First-principles data

crystal, symmetry, system, theory, remark, CBM depth below vacuum [eV], experiment
quartz (silicon(IV) oxide), P3₂21, "(0001) slab, 9.1-Å-thick slab", HSE06@PBE, -, 4.12, "SiO2 (amorphous): electron affinity 0.9 eV (300 K, approximate)"
Ga3AsSb2, I-4m2, "(100) surface, 4.2 Å film", SCAN, -, 4.07, -
gamma-gallium monoselenide, R3m, "two-dimensional structure, layer count 3", PBE+D4, -, 4.11, GaSe (phase not stated): electron affinity 3.35 eV
In₂SbCl, P6̄m2, "two-dimensional structure, 1-layer", rev-vdW-DF2, -, 3.88, -
In₆SbAs₂P₃, P31m, "(101̄0) slab, 13.0-Å-thick slab", r2SCAN, -, 3.99, -
SnPt₂S₂Se₄, -, two-dimensional structure, LAK, -, 4.31, -
GeSi₄C, Cm, "(0 1 0) slab, 7.2-Å-thick slab", LDA, -, 5.00, -
strontium dichloride, -, "(010)-oriented film, thickness ≈ 13 Å, Br substituted for the outermost Cl", HSE06, -, 2.27, -
Al₄Ga₂TeSe₅, -, two-dimensional structure, PBEsol, doubtful, 4.03, -
GeBi₂Te₄, R3̄m, "two-dimensional structure, layer count 2", r2SCAN, -, 4.18, -
Al4BSb5, Imm2, "(100) surface, 4.2 Å film", PBEsol, -, 3.92, -
InGaS₂, R3m, "two-dimensional structure, layer count 2", LDA, doubtful, 5.01, -